Relaxed structures from a DFT study of SiHI2 adsorbed on Si-terminated CoSi2(111) precovered with 1.8 PF3 per nm²

They can include metastable forms and reference structures, such as a clean host or a free molecule. Learned potentials proposed many of the starting structures, and made any amorphous part.

A slab (Co36F6HI2P2Si73), relaxed in rev-vdW-DF2 with the first 54 atoms held:
120
Lattice="11.3475 0 0 -5.6737 9.8272 0 0 0 27.5" pbc="T T F"
Si 0 2.184 6
Si 3.783 2.184 6
Si 7.565 2.184 6
Si -1.891 5.46 6
Si 1.891 5.46 6
Si 5.674 5.46 6
Si -3.782 8.735 6
Si 0 8.735 6
Si 3.783 8.735 6
Co 1.891 1.092 6.772
Co 5.674 1.092 6.772
Co 9.456 1.092 6.772
Co 0 4.368 6.772
Co 3.783 4.368 6.772
Co 7.565 4.368 6.772
Co -1.891 7.643 6.772
Co 1.891 7.643 6.772
Co 5.674 7.643 6.772
Si 0 0 7.544
Si 3.783 0 7.544
Si 7.565 0 7.544
Si -1.891 3.276 7.544
Si 1.891 3.276 7.544
Si 5.674 3.276 7.544
Si -3.783 6.552 7.544
Si 0 6.552 7.544
Si 3.783 6.552 7.544
Si 1.891 1.092 9.088
Si 5.674 1.092 9.088
Si 9.456 1.092 9.088
Si 0 4.368 9.088
Si 3.783 4.368 9.088
Si 7.565 4.368 9.088
Si -1.891 7.643 9.088
Si 1.891 7.643 9.088
Si 5.674 7.643 9.088
Co 0 0 9.861
Co 3.783 0 9.861
Co 7.565 0 9.861
Co -1.891 3.276 9.861
Co 1.891 3.276 9.861
Co 5.674 3.276 9.861
Co -3.783 6.552 9.861
Co 0 6.552 9.861
Co 3.783 6.552 9.861
Si 0 2.184 10.633
Si 3.783 2.184 10.633
Si 7.565 2.184 10.633
Si -1.891 5.46 10.633
Si 1.891 5.46 10.633
Si 5.674 5.46 10.633
Si -3.782 8.735 10.633
Si 0 8.735 10.633
Si 3.783 8.735 10.633
Si 0.009 0.011 12.173
Si 1.916 3.261 12.182
Si 5.677 3.298 12.178
Si 9.441 3.263 12.182
Si -3.764 6.541 12.174
Si 3.778 6.538 12.173
Si 0.003 6.57 12.182
Si -1.909 9.813 12.178
Si 1.914 9.814 12.177
Co 0.007 2.199 12.936
Co -1.874 5.449 12.936
Co 1.882 5.446 12.936
Co 3.816 8.716 12.949
Co 3.813 2.166 12.953
Co 7.54 2.169 12.957
Co 5.681 5.486 12.964
Co -3.803 8.715 12.964
Co 0 8.764 12.957
Si 1.893 1.092 13.689
Si 9.459 1.091 13.67
Si -0.001 4.368 13.732
Si 3.783 4.366 13.689
Si 7.569 4.367 13.697
Si -1.889 7.64 13.697
Si 1.893 7.642 13.669
Si 5.674 7.643 13.748
Si 5.671 1.093 13.754
Si -0.006 2.232 15.228
Si -1.862 5.442 15.224
Si 1.846 5.441 15.228
Si 3.829 8.708 15.246
Si 3.814 2.165 15.256
Si 7.512 2.166 15.257
Si 5.669 5.523 15.263
Si -3.84 8.707 15.263
Si -0.011 8.79 15.257
Co 1.884 1.097 15.984
Co 9.446 1.093 15.953
Co 3.774 4.371 15.985
Co 7.561 4.372 16
Co -1.897 7.643 16
Co 1.885 7.652 15.952
Co -0.006 4.371 16.21
Co 5.662 1.098 16.395
Co 5.659 7.651 16.418
Si 9.4 3.24 16.638
Si 0.002 6.619 16.637
Si 1.974 9.779 16.631
Si -0.013 0.124 16.651
Si 1.932 3.252 16.657
Si 5.663 3.386 16.651
Si -3.698 6.502 16.668
Si 3.668 6.5 16.651
Si -1.993 9.781 16.65
P 5.673 1.09 18.464
Si -0.189 4.48 18.485
P 5.651 7.656 18.482
H -1.396 5.179 19.035
F 6.867 1.768 19.248
F 0.006 9.543 19.246
F 4.495 1.771 19.268
F 5.643 6.29 19.278
F -4.515 8.34 19.279
F 4.463 8.346 19.268
I -0.318 2.283 19.746
I 1.646 5.706 19.738

A slab (Co36F6HI2P2Si73), relaxed in rev-vdW-DF2 with the first 54 atoms held:
120
Lattice="11.3475 0 0 -5.6737 9.8272 0 0 0 27.5" pbc="T T F"
Si 0 2.184 6
Si 3.783 2.184 6
Si 7.565 2.184 6
Si -1.891 5.46 6
Si 1.891 5.46 6
Si 5.674 5.46 6
Si -3.782 8.735 6
Si 0 8.735 6
Si 3.783 8.735 6
Co 1.891 1.092 6.772
Co 5.674 1.092 6.772
Co 9.456 1.092 6.772
Co 0 4.368 6.772
Co 3.783 4.368 6.772
Co 7.565 4.368 6.772
Co -1.891 7.643 6.772
Co 1.891 7.643 6.772
Co 5.674 7.643 6.772
Si 0 0 7.544
Si 3.783 0 7.544
Si 7.565 0 7.544
Si -1.891 3.276 7.544
Si 1.891 3.276 7.544
Si 5.674 3.276 7.544
Si -3.783 6.552 7.544
Si 0 6.552 7.544
Si 3.783 6.552 7.544
Si 1.891 1.092 9.088
Si 5.674 1.092 9.088
Si 9.456 1.092 9.088
Si 0 4.368 9.088
Si 3.783 4.368 9.088
Si 7.565 4.368 9.088
Si -1.891 7.643 9.088
Si 1.891 7.643 9.088
Si 5.674 7.643 9.088
Co 0 0 9.861
Co 3.783 0 9.861
Co 7.565 0 9.861
Co -1.891 3.276 9.861
Co 1.891 3.276 9.861
Co 5.674 3.276 9.861
Co -3.783 6.552 9.861
Co 0 6.552 9.861
Co 3.783 6.552 9.861
Si 0 2.184 10.633
Si 3.783 2.184 10.633
Si 7.565 2.184 10.633
Si -1.891 5.46 10.633
Si 1.891 5.46 10.633
Si 5.674 5.46 10.633
Si -3.782 8.735 10.633
Si 0 8.735 10.633
Si 3.783 8.735 10.633
Si 7.571 0.021 12.182
Si -1.866 3.26 12.178
Si 1.895 3.288 12.174
Si 5.657 3.26 12.179
Si -0.014 6.535 12.182
Si 3.805 6.536 12.183
Si -3.778 6.569 12.178
Si -1.871 9.822 12.173
Si 5.665 9.823 12.173
Co 1.896 5.472 12.937
Co 0.021 8.725 12.934
Co 3.771 8.725 12.936
Co 0.03 2.17 12.963
Co 3.76 2.169 12.964
Co 7.569 2.212 12.954
Co -1.912 5.438 12.956
Co 5.702 5.438 12.956
Co -3.777 8.767 12.95
Si 1.89 1.093 13.748
Si 5.676 1.091 13.689
Si 9.456 1.092 13.69
Si 0.003 4.369 13.698
Si 3.781 4.369 13.697
Si -1.889 7.643 13.669
Si 1.891 7.642 13.733
Si 5.675 7.644 13.669
Si 7.565 4.366 13.754
Si 1.883 5.507 15.224
Si 0.032 8.72 15.226
Si 3.735 8.721 15.228
Si -3.791 8.803 15.248
Si 0.045 2.163 15.262
Si 3.72 2.164 15.264
Si 7.556 2.234 15.258
Si -1.942 5.439 15.257
Si 5.709 5.437 15.256
Co 5.664 1.099 15.984
Co 9.446 1.099 15.985
Co -0.008 4.38 16.001
Co 3.771 4.38 16.001
Co -1.905 7.651 15.951
Co 5.669 7.65 15.951
Co 1.882 7.652 16.209
Co 1.881 1.093 16.417
Co 7.556 4.371 16.396
Si -0.07 6.538 16.637
Si 3.833 6.538 16.639
Si -3.792 6.666 16.629
Si 7.555 0.065 16.657
Si -1.811 3.228 16.653
Si 5.574 3.227 16.651
Si 1.881 3.391 16.667
Si -1.801 9.771 16.654
Si 5.563 9.77 16.652
P 1.879 1.086 18.481
P 7.552 4.391 18.465
Si 1.88 7.439 18.486
H 1.878 6.042 19.03
F -2.61 5.085 19.248
F 6.367 5.085 19.247
F 0.694 1.765 19.279
F 3.064 1.764 19.279
F 7.552 3.03 19.27
F -3.795 9.539 19.267
I -0.089 8.421 19.747
I 3.857 8.412 19.743

A slab (Co36F6HI2P2Si73), relaxed in rev-vdW-DF2 with the first 54 atoms held:
120
Lattice="11.3475 0 0 -5.6737 9.8272 0 0 0 27.5" pbc="T T F"
Si 0 2.184 6
Si 3.783 2.184 6
Si 7.565 2.184 6
Si -1.891 5.46 6
Si 1.891 5.46 6
Si 5.674 5.46 6
Si -3.782 8.735 6
Si 0 8.735 6
Si 3.783 8.735 6
Co 1.891 1.092 6.772
Co 5.674 1.092 6.772
Co 9.456 1.092 6.772
Co 0 4.368 6.772
Co 3.783 4.368 6.772
Co 7.565 4.368 6.772
Co -1.891 7.643 6.772
Co 1.891 7.643 6.772
Co 5.674 7.643 6.772
Si 0 0 7.544
Si 3.783 0 7.544
Si 7.565 0 7.544
Si -1.891 3.276 7.544
Si 1.891 3.276 7.544
Si 5.674 3.276 7.544
Si -3.783 6.552 7.544
Si 0 6.552 7.544
Si 3.783 6.552 7.544
Si 1.891 1.092 9.088
Si 5.674 1.092 9.088
Si 9.456 1.092 9.088
Si 0 4.368 9.088
Si 3.783 4.368 9.088
Si 7.565 4.368 9.088
Si -1.891 7.643 9.088
Si 1.891 7.643 9.088
Si 5.674 7.643 9.088
Co 0 0 9.861
Co 3.783 0 9.861
Co 7.565 0 9.861
Co -1.891 3.276 9.861
Co 1.891 3.276 9.861
Co 5.674 3.276 9.861
Co -3.783 6.552 9.861
Co 0 6.552 9.861
Co 3.783 6.552 9.861
Si 0 2.184 10.633
Si 3.783 2.184 10.633
Si 7.565 2.184 10.633
Si -1.891 5.46 10.633
Si 1.891 5.46 10.633
Si 5.674 5.46 10.633
Si -3.782 8.735 10.633
Si 0 8.735 10.633
Si 3.783 8.735 10.633
Si 7.569 0.022 12.178
Si -1.873 3.265 12.174
Si 1.895 3.295 12.182
Si 5.669 3.263 12.173
Si -0.017 6.537 12.178
Si 3.805 6.538 12.177
Si -3.773 6.562 12.173
Si -1.866 9.813 12.182
Si 5.659 9.814 12.182
Co 0.018 2.173 12.936
Co 3.773 2.171 12.936
Co 5.707 5.44 12.949
Co -3.776 8.75 12.936
Co 7.572 2.211 12.964
Co -1.911 5.44 12.964
Co 1.892 5.488 12.957
Co 0.03 8.718 12.953
Co 3.758 8.72 12.957
Si 1.89 1.092 13.732
Si 5.675 1.09 13.689
Si 9.46 1.092 13.697
Si 0.002 4.364 13.697
Si 3.785 4.366 13.67
Si 7.565 4.368 13.748
Si -1.889 7.643 13.689
Si 5.676 7.642 13.67
Si 1.889 7.645 13.754
Si 0.029 2.167 15.224
Si 3.737 2.165 15.228
Si 5.72 5.433 15.246
Si -3.789 8.784 15.228
Si 7.561 2.247 15.263
Si -1.948 5.431 15.263
Si 1.88 5.514 15.257
Si 0.032 8.717 15.256
Si 3.73 8.718 15.257
Co 5.665 1.096 15.984
Co 9.453 1.097 16
Co -0.006 4.368 16
Co 3.776 4.376 15.952
Co -1.899 7.648 15.984
Co 5.663 7.645 15.953
Co 1.885 1.095 16.21
Co 7.55 4.376 16.418
Co 1.88 7.65 16.395
Si 1.894 3.343 16.638
Si 3.866 6.503 16.631
Si 5.617 9.792 16.638
Si 7.554 0.111 16.651
Si -1.807 3.227 16.668
Si 5.56 3.225 16.651
Si -0.101 6.505 16.651
Si -3.795 6.675 16.651
Si -1.85 9.803 16.656
Si 1.702 1.202 18.485
P 7.541 4.381 18.482
P 1.891 7.643 18.464
H 0.493 1.897 19.036
F 1.899 6.27 19.247
F 3.084 8.323 19.247
F 7.536 3.015 19.279
F -2.626 5.067 19.279
F 6.351 5.067 19.268
F 0.712 8.323 19.267
I 3.535 2.427 19.741
I -4.101 8.83 19.744

A slab (Co36F6HI2P2Si73), relaxed in rev-vdW-DF2 with the first 54 atoms held:
120
Lattice="11.3475 0 0 -5.6737 9.8272 0 0 0 27.5" pbc="T T F"
Si 0 2.184 6
Si 3.783 2.184 6
Si 7.565 2.184 6
Si -1.891 5.46 6
Si 1.891 5.46 6
Si 5.674 5.46 6
Si -3.782 8.735 6
Si 0 8.735 6
Si 3.783 8.735 6
Co 1.891 1.092 6.772
Co 5.674 1.092 6.772
Co 9.456 1.092 6.772
Co 0 4.368 6.772
Co 3.783 4.368 6.772
Co 7.565 4.368 6.772
Co -1.891 7.643 6.772
Co 1.891 7.643 6.772
Co 5.674 7.643 6.772
Si 0 0 7.544
Si 3.783 0 7.544
Si 7.565 0 7.544
Si -1.891 3.276 7.544
Si 1.891 3.276 7.544
Si 5.674 3.276 7.544
Si -3.783 6.552 7.544
Si 0 6.552 7.544
Si 3.783 6.552 7.544
Si 1.891 1.092 9.088
Si 5.674 1.092 9.088
Si 9.456 1.092 9.088
Si 0 4.368 9.088
Si 3.783 4.368 9.088
Si 7.565 4.368 9.088
Si -1.891 7.643 9.088
Si 1.891 7.643 9.088
Si 5.674 7.643 9.088
Co 0 0 9.861
Co 3.783 0 9.861
Co 7.565 0 9.861
Co -1.891 3.276 9.861
Co 1.891 3.276 9.861
Co 5.674 3.276 9.861
Co -3.783 6.552 9.861
Co 0 6.552 9.861
Co 3.783 6.552 9.861
Si 0 2.184 10.633
Si 3.783 2.184 10.633
Si 7.565 2.184 10.633
Si -1.891 5.46 10.633
Si 1.891 5.46 10.633
Si 5.674 5.46 10.633
Si -3.782 8.735 10.633
Si 0 8.735 10.633
Si 3.783 8.735 10.633
Si 3.787 0.012 12.173
Si -1.889 3.301 12.178
Si 1.876 3.264 12.185
Si 5.695 3.264 12.184
Si 0.016 6.542 12.173
Si 7.557 6.542 12.173
Si 3.785 6.57 12.184
Si -5.651 9.814 12.179
Si 1.87 9.812 12.178
Co 3.787 2.2 12.938
Co 5.662 5.447 12.938
Co 1.906 5.451 12.936
Co -0.026 2.17 12.954
Co 7.592 2.168 12.95
Co -1.885 5.489 12.961
Co -3.753 8.718 12.952
Co -0.023 8.715 12.961
Co 3.781 8.765 12.953
Si 1.891 1.094 13.678
Si 5.674 1.092 13.686
Si 0.001 4.368 13.698
Si 3.782 4.368 13.737
Si 7.564 4.367 13.686
Si -1.894 7.645 13.748
Si 1.892 7.642 13.698
Si 5.671 7.643 13.678
Si 9.454 1.093 13.753
Si 3.775 2.233 15.233
Si 7.606 2.159 15.249
Si 1.912 5.447 15.224
Si 5.628 5.442 15.232
Si -3.746 8.714 15.247
Si -0.054 2.168 15.257
Si -1.899 5.524 15.258
Si -0.06 8.71 15.258
Si 3.769 8.79 15.257
Co 1.877 1.1 15.965
Co 5.664 1.096 15.977
Co -0.01 4.376 16.002
Co 7.556 4.373 15.977
Co 1.879 7.648 16.001
Co 5.659 7.652 15.965
Co 3.771 4.375 16.194
Co 9.442 1.1 16.394
Co -1.907 7.652 16.406
Si 3.769 0.121 16.64
Si 1.824 3.254 16.647
Si 7.453 6.502 16.64
Si 3.768 6.621 16.646
Si -5.591 9.779 16.648
Si 5.751 3.23 16.697
Si -1.906 3.391 16.65
Si 0.082 6.504 16.672
Si 1.783 9.782 16.65
H 5.55 3.344 18.446
Si 4.119 4.176 18.362
P 9.434 1.104 18.459
P -1.928 7.664 18.468
F -3.124 8.353 19.249
F -0.732 1.79 19.263
F 8.245 1.789 19.253
F -1.938 6.302 19.276
F -0.755 8.354 19.277
F 3.76 9.566 19.263
I 2.824 2.635 19.845
I 4.824 6.061 19.845

A slab (Co36F6HI2P2Si73), relaxed in rev-vdW-DF2 with the first 54 atoms held:
120
Lattice="11.3475 0 0 -5.6737 9.8272 0 0 0 27.5" pbc="T T F"
Si 0 2.184 6
Si 3.783 2.184 6
Si 7.565 2.184 6
Si -1.891 5.46 6
Si 1.891 5.46 6
Si 5.674 5.46 6
Si -3.782 8.735 6
Si 0 8.735 6
Si 3.783 8.735 6
Co 1.891 1.092 6.772
Co 5.674 1.092 6.772
Co 9.456 1.092 6.772
Co 0 4.368 6.772
Co 3.783 4.368 6.772
Co 7.565 4.368 6.772
Co -1.891 7.643 6.772
Co 1.891 7.643 6.772
Co 5.674 7.643 6.772
Si 0 0 7.544
Si 3.783 0 7.544
Si 7.565 0 7.544
Si -1.891 3.276 7.544
Si 1.891 3.276 7.544
Si 5.674 3.276 7.544
Si -3.783 6.552 7.544
Si 0 6.552 7.544
Si 3.783 6.552 7.544
Si 1.891 1.092 9.088
Si 5.674 1.092 9.088
Si 9.456 1.092 9.088
Si 0 4.368 9.088
Si 3.783 4.368 9.088
Si 7.565 4.368 9.088
Si -1.891 7.643 9.088
Si 1.891 7.643 9.088
Si 5.674 7.643 9.088
Co 0 0 9.861
Co 3.783 0 9.861
Co 7.565 0 9.861
Co -1.891 3.276 9.861
Co 1.891 3.276 9.861
Co 5.674 3.276 9.861
Co -3.783 6.552 9.861
Co 0 6.552 9.861
Co 3.783 6.552 9.861
Si 0 2.184 10.633
Si 3.783 2.184 10.633
Si 7.565 2.184 10.633
Si -1.891 5.46 10.633
Si 1.891 5.46 10.633
Si 5.674 5.46 10.633
Si -3.782 8.735 10.633
Si 0 8.735 10.633
Si 3.783 8.735 10.633
Si 0.012 0.021 12.175
Si 3.792 0.002 12.173
Si 1.92 3.257 12.188
Si 5.685 3.261 12.169
Si 9.45 3.257 12.188
Si -3.755 6.532 12.186
Si 3.777 6.531 12.186
Si 0.011 6.564 12.185
Si 1.909 9.825 12.171
Co 5.685 5.435 12.91
Co -3.77 8.734 12.922
Co 3.794 8.732 12.924
Co 0.01 2.211 12.974
Co 3.819 2.168 12.963
Co 7.548 2.166 12.963
Co -1.857 5.438 12.97
Co 1.876 5.438 12.968
Co 0.011 8.766 12.958
Si 5.681 7.63 13.637
Si 1.898 1.091 13.69
Si 9.463 1.09 13.692
Si 3.788 4.362 13.703
Si 7.572 4.36 13.702
Si -1.884 7.644 13.67
Si 1.899 7.643 13.671
Si 5.678 1.095 13.758
Si 0.005 4.363 13.789
Si 5.673 5.455 15.193
Si -3.817 8.723 15.221
Si 3.816 8.724 15.223
Si -0.003 2.207 15.302
Si 3.831 2.16 15.263
Si 7.515 2.159 15.264
Si -1.869 5.436 15.283
Si 1.87 5.438 15.284
Si -0.002 8.799 15.252
Co 5.672 7.607 15.914
Co 1.894 1.091 15.979
Co 9.448 1.091 15.982
Co 3.778 4.362 16.013
Co 7.564 4.36 16.01
Co -1.89 7.643 15.955
Co 1.884 7.644 15.955
Co 5.67 1.091 16.403
Co -0.002 4.373 16.401
Si 3.794 6.56 16.645
Si 7.545 6.557 16.645
Si -0.003 6.666 16.621
Si -1.993 9.771 16.637
Si 1.985 9.77 16.64
Si 1.972 3.217 16.663
Si 9.366 3.216 16.665
Si 5.67 3.391 16.692
Si 5.67 9.795 16.718
P 5.669 1.065 18.47
P -0.006 4.468 18.466
Si 5.666 9.353 19.04
F -1.191 5.183 19.238
F 1.182 5.182 19.237
F -0.004 9.508 19.242
F 4.485 1.732 19.28
F 6.854 1.733 19.279
F -0.005 3.137 19.327
I 3.681 8.009 19.751
I -3.66 8.074 19.765
H -0.032 0.707 19.95

A slab (Co36F6P2Si72), relaxed in rev-vdW-DF2 with the first 54 atoms held:
116
Lattice="11.3475 0 0 -5.6737 9.8272 0 0 0 27.5" pbc="T T F"
Si 0 2.184 6
Si 3.783 2.184 6
Si 7.565 2.184 6
Si -1.891 5.46 6
Si 1.891 5.46 6
Si 5.674 5.46 6
Si -3.782 8.735 6
Si 0 8.735 6
Si 3.783 8.735 6
Co 1.891 1.092 6.772
Co 5.674 1.092 6.772
Co 9.456 1.092 6.772
Co 0 4.368 6.772
Co 3.783 4.368 6.772
Co 7.565 4.368 6.772
Co -1.891 7.643 6.772
Co 1.891 7.643 6.772
Co 5.674 7.643 6.772
Si 0 0 7.544
Si 3.783 0 7.544
Si 7.565 0 7.544
Si -1.891 3.276 7.544
Si 1.891 3.276 7.544
Si 5.674 3.276 7.544
Si -3.783 6.552 7.544
Si 0 6.552 7.544
Si 3.783 6.552 7.544
Si 1.891 1.092 9.088
Si 5.674 1.092 9.088
Si 9.456 1.092 9.088
Si 0 4.368 9.088
Si 3.783 4.368 9.088
Si 7.565 4.368 9.088
Si -1.891 7.643 9.088
Si 1.891 7.643 9.088
Si 5.674 7.643 9.088
Co 0 0 9.861
Co 3.783 0 9.861
Co 7.565 0 9.861
Co -1.891 3.276 9.861
Co 1.891 3.276 9.861
Co 5.674 3.276 9.861
Co -3.783 6.552 9.861
Co 0 6.552 9.861
Co 3.783 6.552 9.861
Si 0 2.184 10.633
Si 3.783 2.184 10.633
Si 7.565 2.184 10.633
Si -1.891 5.46 10.633
Si 1.891 5.46 10.633
Si 5.674 5.46 10.633
Si -3.782 8.735 10.633
Si 0 8.735 10.633
Si 3.783 8.735 10.633
Si 1.924 3.257 12.188
Si 5.686 3.29 12.186
Si 9.448 3.255 12.187
Si -3.768 6.543 12.174
Si 3.795 6.545 12.174
Si 0.014 6.569 12.187
Si -5.662 9.82 12.174
Si -1.898 9.81 12.186
Si 1.923 9.809 12.186
Co 0.013 2.176 12.917
Co -1.877 5.452 12.915
Co 1.904 5.452 12.917
Co 3.821 2.162 12.962
Co 7.548 2.161 12.962
Co 5.686 5.483 12.962
Co -3.797 8.713 12.962
Co 3.819 8.714 12.961
Co 0.012 8.762 12.962
Si 1.898 1.086 13.694
Si 9.466 1.086 13.695
Si 0.009 4.363 13.68
Si 3.791 4.365 13.694
Si 7.574 4.364 13.693
Si -1.883 7.637 13.694
Si 1.901 7.638 13.695
Si 5.681 1.088 13.789
Si 5.68 7.64 13.762
Si 0.001 2.211 15.206
Si -1.866 5.446 15.205
Si 1.868 5.446 15.206
Si 3.802 2.173 15.274
Si 7.546 2.173 15.275
Si 5.673 5.519 15.264
Si -3.833 8.707 15.264
Si 3.834 8.706 15.263
Si 0 8.757 15.275
Co 1.891 1.093 15.991
Co 9.455 1.092 15.993
Co -0.001 4.368 15.999
Co 3.782 4.368 15.991
Co 7.563 4.369 15.989
Co -1.893 7.645 15.99
Co 1.891 7.644 15.993
Co 5.672 1.093 16.392
Co 5.672 7.644 16.391
Si 5.672 3.383 16.644
Si -1.985 9.775 16.645
Si 1.979 9.777 16.646
Si -0.002 0.119 16.668
Si -1.887 3.283 16.672
Si 1.88 3.282 16.673
Si -3.683 6.494 16.667
Si -0.004 6.544 16.672
Si 3.679 6.494 16.668
P 5.668 1.097 18.461
P 5.673 7.644 18.46
F 4.484 1.781 19.255
F 6.853 1.781 19.253
F 5.675 6.276 19.254
F -4.488 8.326 19.254
F 4.491 8.327 19.26
F -0.005 9.556 19.255
